First-principles data

compound & symmetry & theory & result \\
\hline
K2HgZnF6 & Fm-3m & r²SCAN shifted to the HSE06 gap & direct optical absorption onset E_onset at 10 μm⁻¹ 6.11 eV; α_dir(589 nm) 0.00 per μm; theoretical maximum power conversion efficiency of a 0.5 μm thick solar cell from direct absorption 0.0 % \\
Yb₂Ti₂O₇ & Fd-3m & r²SCAN shifted to the HSE06 gap & direct optical absorption onset E_onset at 10 μm⁻¹ 4.42 eV; α_dir(589 nm) 0.00 per μm; theoretical maximum power conversion efficiency of a 0.5 μm thick solar cell from direct absorption 0.0 % \\
Na3OI & Pm-3m & r²SCAN shifted to the HSE06 gap & direct optical absorption onset E_onset at 10 μm⁻¹ 4.95 eV; α_dir(589 nm) 0.00 per μm; theoretical maximum power conversion efficiency of a 0.5 μm thick solar cell from direct absorption 1.2 % \\
BaSbS₂F & P4/nmm & r²SCAN shifted to the HSE06 gap & direct optical absorption onset E_onset at 10 μm⁻¹ 1.10 eV; α_dir(589 nm) 51 per μm; theoretical maximum power conversion efficiency of a 0.5 μm thick solar cell from direct absorption 23.6 % \\
rock-salt SrSe & Fm-3m & r²SCAN+rVV10 shifted to the HSE06 gap & direct optical absorption onset E_onset at 10 μm⁻¹ 3.83 eV; α_dir(589 nm) 0.00 per μm; theoretical maximum power conversion efficiency of a 0.5 μm thick solar cell from direct absorption 0.4 % \\
Rb₂KLuBr₆ & Fm-3m & r²SCAN+rVV10 shifted to the HSE06 gap & direct optical absorption onset E_onset at 10 μm⁻¹ 5.96 eV; α_dir(589 nm) 0.00 per μm; theoretical maximum power conversion efficiency of a 0.5 μm thick solar cell from direct absorption 0.0 % \\
Mn3Cr2Si3O12 & Ia-3d & r²SCAN+U shifted to the HSE06 gap & direct optical absorption onset E_onset at 10 μm⁻¹ 5.78 eV; α_dir(589 nm) 0.00 per μm; theoretical maximum power conversion efficiency of a 0.5 μm thick solar cell from direct absorption 0.0 % \\
Sr3LaV2O8 & Amm2 & r²SCAN+U shifted to the HSE06 gap & direct optical absorption onset E_onset at 10 μm⁻¹ 1.78 eV; theoretical maximum power conversion efficiency of a 0.5 μm thick solar cell from direct absorption 23.8 % \\
Be₃Mn₄Si₃O₁₂S & P-43n & r²SCAN+U shifted to the HSE06 gap & direct optical absorption onset E_onset at 10 μm⁻¹ 5.81 eV; α_dir(589 nm) 0.00 per μm; theoretical maximum power conversion efficiency of a 0.5 μm thick solar cell from direct absorption 0.0 % \\
K2ZrTeO6 & Fm-3m & r²SCAN shifted to the HSE06 gap & direct optical absorption onset E_onset at 10 μm⁻¹ 5.90 eV; α_dir(589 nm) 0.00 per μm; theoretical maximum power conversion efficiency of a 0.5 μm thick solar cell from direct absorption 0.0 % \\
Sr₃B₂N₄ & Pm-3m & r²SCAN shifted to the HSE06 gap & direct optical absorption onset E_onset at 10 μm⁻¹ 4.66 eV; α_dir(589 nm) 0.00 per μm; theoretical maximum power conversion efficiency of a 0.5 μm thick solar cell from direct absorption 0.0 % \\
Ba₂SrCu₃F₁₄ & C2/c & r²SCAN shifted to the HSE06 gap & direct optical absorption onset E_onset at 10 μm⁻¹ 1.97 eV; theoretical maximum power conversion efficiency of a 0.5 μm thick solar cell from direct absorption 15.8 % \\
Pb2GdAl3O8 & Pn-3m & r²SCAN shifted to the HSE06 gap & direct optical absorption onset E_onset at 10 μm⁻¹ 5.04 eV; α_dir(589 nm) 0.00 per μm; theoretical maximum power conversion efficiency of a 0.5 μm thick solar cell from direct absorption 0.0 % \\
TiVCl₆ & P-31m & r²SCAN+U+rVV10 shifted to the HSE06 gap & direct optical absorption onset E_onset at 10 μm⁻¹ 1.51 eV; theoretical maximum power conversion efficiency of a 0.5 μm thick solar cell from direct absorption 21.2 % \\
K4NaNp3O12 & Im-3m & r²SCAN shifted to the HSE06 gap & direct optical absorption onset E_onset at 10 μm⁻¹ 4.53 eV; α_dir(589 nm) 0.00 per μm; theoretical maximum power conversion efficiency of a 0.5 μm thick solar cell from direct absorption 0.3 % \\
Fr₂KYAt₆ & Fm-3m & r²SCAN shifted to the HSE06 gap+SOC & direct optical absorption onset E_onset at 10 μm⁻¹ 3.12 eV; α_dir(589 nm) 0.00 per μm; theoretical maximum power conversion efficiency of a 0.5 μm thick solar cell from direct absorption 5.7 % \\
Bi₃Al₅O₁₂ & Ia-3d & r²SCAN shifted to the HSE06 gap & direct optical absorption onset E_onset at 10 μm⁻¹ 4.74 eV; α_dir(589 nm) 0.00 per μm; theoretical maximum power conversion efficiency of a 0.5 μm thick solar cell from direct absorption 0.0 % \\
SrRuO3 & P63mc & r²SCAN shifted to the HSE06 gap & direct optical absorption onset E_onset at 10 μm⁻¹ 1.94 eV; theoretical maximum power conversion efficiency of a 0.5 μm thick solar cell from direct absorption 16.9 % \\
Fr₂PtCl₆ & Fm-3m & r²SCAN+rVV10 shifted to the HSE06 gap & direct optical absorption onset E_onset at 10 μm⁻¹ 4.18 eV; α_dir(589 nm) 0.00 per μm; theoretical maximum power conversion efficiency of a 0.5 μm thick solar cell from direct absorption 0.5 % \\
Cs₂TlBiF₆ & Fm-3m & r²SCAN shifted to the HSE06 gap & direct optical absorption onset E_onset at 10 μm⁻¹ 4.67 eV; α_dir(589 nm) 0.00 per μm; theoretical maximum power conversion efficiency of a 0.5 μm thick solar cell from direct absorption 0.1 % \\
K₄CaNp₃O₁₂ & Im-3m & r²SCAN shifted to the HSE06 gap & direct optical absorption onset E_onset at 10 μm⁻¹ 4.59 eV; α_dir(589 nm) 0.00 per μm; theoretical maximum power conversion efficiency of a 0.5 μm thick solar cell from direct absorption 0.0 % \\
elpasolite Rb₂NaYF₆ & - & r²SCAN shifted to the HSE06 gap & direct optical absorption onset E_onset at 10 μm⁻¹ 9.89 eV; α_dir(589 nm) 0.00 per μm; theoretical maximum power conversion efficiency of a 0.5 μm thick solar cell from direct absorption 0.0 % \\
Cs2RbPuF6 & Fm-3m & r²SCAN shifted to the HSE06 gap & direct optical absorption onset E_onset at 10 μm⁻¹ 5.59 eV; α_dir(589 nm) 0.00 per μm; theoretical maximum power conversion efficiency of a 0.5 μm thick solar cell from direct absorption 0.1 % \\
Rb₂KLuI₆ & Fm-3m & r²SCAN+rVV10 shifted to the HSE06 gap & direct optical absorption onset E_onset at 10 μm⁻¹ 4.71 eV; α_dir(589 nm) 0.00 per μm; theoretical maximum power conversion efficiency of a 0.5 μm thick solar cell from direct absorption 0.0 % \\